First-principles data

1. loss of one H atom from adsorbed CH$_{3}$N(CH$_{2}$)CH$_{2}$ to the Al/Rh-terminated RhAl(110) surface, leaving CH$_{3}$N(CH)CH$_{2}$* and H*: RPBE//rev-vdW-DF2 activation barrier from the adsorbed reactant 1.01 eV
2. trigonal Ta$_{2}$C (space group P$\bar{3}$m1), Ni$_{\mathrm{Ta}}$: PBEsol on r2SCAN geometries (remark: not checked against measurements) solution energy (against bulk Ni and bulk Ta) 2.77 eV
3. gas-phase reaction Hf(MeCp)(NH2)3 → Hf(MeCp)(NH2)2 + NH2: a collision-limit estimate on r2SCAN-D4//PBE0-D3(BJ) (remark: not checked against measurements) log10 of an upper bound on the high-pressure rate constant in s⁻¹ (200 °C) -25.8, log10 of an upper bound on the high-pressure rate constant in s⁻¹ (300 °C) -18.1, log10 of an upper bound on the high-pressure rate constant in s⁻¹ (400 °C) -12.7
4. the reaction cyclo[C(CHC)CHCHCHCHCH]* → cyclo[C(CHC)CHCCHCHCH]* + H* on Ru(10-11): r2SCAN+rVV10//rev-vdW-DF2 (remark: the same calculation in rev-vdW-DF2 missed its lab check) activation barrier from the adsorbed reactant 0.85 eV
5. amorphous In-Ga-Zn oxide (In:Ga:Zn = 2:1:1), In atom (neighbours O at 2.06, 2.15, 2.20, 2.22 and 2.52 Å; nearest metal Ga at 3.04 Å; 1.91 Å from the defect) with the most spin in its sphere at an O vacancy (charge +1; the missing O was bonded to 3 In and 1 Ga; nearest metals In at 1.9 Å, Ga at 2.2 Å, In at 2.7 Å, In at 3.4 Å and In at 3.6 Å): HSE06 on r2SCAN geometries (remark: a learned potential made the glass; this form is never the stable one in HSE06) net s spin on the atom (in its PAW sphere) 0.077 electrons, net p spin on the atom (in its PAW sphere) 0.057 electrons, net d spin on the atom (in its PAW sphere) 0.016 electrons
6. amorphous In-Zn oxide (In:Zn = 1:1), O atom (neighbours Zn at 1.94 Å (which has 3 O), Zn at 2.03 Å (4 O), Zn at 2.04 Å (4 O), In at 2.10 Å (5 O); 1.7 Å from the defect) at an O vacancy (charge +2; the missing O was bonded to 1 In and 3 Zn; nearest metals Zn at 2.0 Å, Zn at 2.2 Å, Zn at 2.5 Å, In at 2.6 Å and Zn at 3.4 Å), 1 eV broadening, energy scale calibrated to ZnO's measured peak: LAK with a full core hole on r2SCAN geometries (remark: not checked against measurements; a learned potential made the glass) peak cross-section of the O K-edge absorption (1st of 3 peaks) 1.11 Mb, peak cross-section of the O K-edge absorption (2nd of 3 peaks) 0.80 Mb, peak cross-section of the O K-edge absorption (3rd of 3 peaks) 0.52 Mb
7. Si-O bond-breaking step in wet etching of SiO$_{2}$ (modeled by the Si(OH)F$_{2}$-OSiH$_{3}$ cluster) by liquid water, associative reaction in pure water with 3 more waters included explicitly: ωB97M-V/SMD//B3LYP-D4 (remark: this method missed its lab check; the change with temperature is unreliable) Gibbs energy barrier at 80 °C (largest rise from the reactants or any minimum reached first) 50.2 kJ/mol, log10 of the Eyring rate per bond in s⁻¹ (80 °C, in pure water) 5.4, Gibbs energy barrier at 160 °C (largest rise from the reactants or any minimum reached first) 63.5 kJ/mol, log10 of the Eyring rate per bond in s⁻¹ (160 °C, in pure water) 5.3
8. tetragonal IrO$_{2}$ (space group P4$_{2}$/mnm), F$_{\mathrm{i}}$, most favorable position, F surrounded by 2 Ir and 6 O atoms, supplied by HF decomposition with H$_{2}$ evolution: r2SCAN+rVV10 on rescaled r2SCAN geometries (remark: not checked against measurements) solution energy (without zero-point energy) 4.51 eV, solution energy (with zero-point energy from r2SCAN) 4.47 eV